Simulation summary

The (100) surface of tetragonal BFeSr (#129) (7.4 Å slab) was studied in r2SCAN meta-GGA (remark: doubtful), where its work function equals 2.95 eV.
Within MACE-MPA-0 (machine-learned potential), phosphorus-site sulfur (SP) in rhombohedral AsP (#166) (site fraction 1/26) (remark: doubtful: it includes the strain energy of another functional's geometry) is found to have a substitution energy of 0.44 eV.
Within GGA-PBEsol, tetragonal Co₅Pd (#123) is found to have a bulk modulus of 229 GPa.
Within DFT-LDA, sulfur-site nitrogen (NS) in a sheet of germanium monosulfide (GeS) (x_N = 11.1%) (remark: doubtful: a missing or small moment may come from starting with too little spin, or none) is found to have a work function of 6.04 eV.
A neutral missing oxygen atom (VO) (site 2 of 2) in rhombohedral Mg₂O₆ScTa (#146) (40-atom supercell) was studied in HSE06 hybrid DFT, where its mean outward shift of the defect site's first shell of neighbours equals -0.002 Å and its largest shift of a host atom equals 0.067 Å.
MgMnIn4S8 (R3m) was studied in GGA-PBEsol, where its lattice constant a equals 7.605 Å, its lattice constant c equals 18.35 Å, its density equals 4.308 g/cm³, its mean distance to the nearest neighbour equals 2.499 Å and its mean distance from S to its 4 nearest neighbours equals 2.562 Å.
The (110) surface of tetragonal CuNi₅ (#123) (3.5 Å slab) was studied in r2SCAN+rVV10 (remark: doubtful), where its spin polarisation near the Fermi level equals -68.27 %.
Cobalt-site manganese (MnCo) in rhombohedral B₂CoO₆Tl (#148) (site fraction 1/4) was studied in GGA-PBEsol (remark: doubtful: the cells may be in different spin or electronic states, so their differences needn't come from the stated change), where its substitution energy equals 0.03 eV.
Tantalum-site tungsten (WTa) (site 2 of 4) in monoclinic CN₂NbTa₂ (#8) (site fraction 1/12) was studied in GGA-PBEsol, where its substitution energy equals 0.47 eV.
Within HSE06 hybrid DFT, the (0001) surface of Sc4IrNi2 (R-3m) (7.2 Å film) is found to have a work function of 2.76 eV.
Within HSE06 hybrid DFT, the (0001) surface of hexagonal Co₃Ta (#194) (8.2 Å slab) is found to have a net moment of 0.59 μB/atom.
Within GGA-PBEsol, antimony-site phosphorus (PSb) in CsCl-type uranium antimonide (site fraction 1/16) is found to have a lattice constant a of 3.648 Å, a mean distance from the doped site to its 8 nearest neighbours of 3.017 Å and a change in volume per atom of -1.468 %.
Gallium-site germanium (GeGa) (9-fold site) in orthorhombic CaCo₂Ga₃ (#63) (site fraction 1/12) was studied in r2SCAN meta-GGA, where its lattice constant a equals 9.730 Å, its lattice constant b equals 7.587 Å, its lattice constant c equals 5.211 Å, its mean distance from the doped site to its 9 nearest neighbours equals 2.570 Å and its change in volume per atom equals 0.007 %.
Within GGA-PBEsol, Nb6CuP2 (P-62m) is found to have an energy of formation of -0.48 eV/atom.
The (101) surface of Ni8P (I4/mmm) (9.4 Å film) was studied in HSE12s (remark: doubtful: the cells may be in different spin or electronic states, so their differences needn't come from the stated change), where its net moment equals 0.79 μB/atom.
Within BEEF-vdW, gallium-site tin (SnGa) (next to 4 As) in tetragonal Al₃As₂Ga₃P₄ (#115) (site fraction 1/12) (remark: doubtful: it includes the strain energy of another functional's geometry) is found to have a substitution energy of 1.65 eV.